Computed values

When a neutral vacancy on the N sublattice (site 1 of 2) in Nb8CN3 (P-3m1, #164) (48-atom cell) is calculated with HSE06, the near-Fermi-level density of states (DOS, window half-width ≈ 0.4 eV) is 0.412 states/eV per atom.
We ran PBEsol on a neutral vacancy on the Hf sublattice (site 2 of 2) in Pd12Hf3Mg (P4/mmm, #123) (32-atom cell) (remark: doubtful) and found that its near-Fermi-level density of states (DOS, window half-width ≈ 0.4 eV) is 0.650 states/eV per atom.
We ran PBEsol on VPd2NiGe2 (P21/m) and found that its near-Fermi-level density of states (DOS, window half-width ≈ 0.4 eV) is 0.614 states/eV per atom, its G_Hill is 50.25 GPa, its isotropic Young's modulus in the Voigt–Reuss–Hill (VRH) scheme is 137.6 GPa, its isotropic Poisson ratio (VRH) is 0.369, its vL (polycrystal) is 5.084 km s⁻¹ and its transverse sound velocity vt of the polycrystalline aggregate is 2.314 km s⁻¹.
We ran SCAN+rVV10 on Al2Rh4FeMn (P4/mmm, #123) and found that its near-Fermi-level density of states (DOS, window half-width ≈ 0.4 eV) is 0.228 states/eV per atom, its spin polarisation near the Fermi level is 55.44 % and its maximum spin magnetic moment on a single atom is 3.883 μB.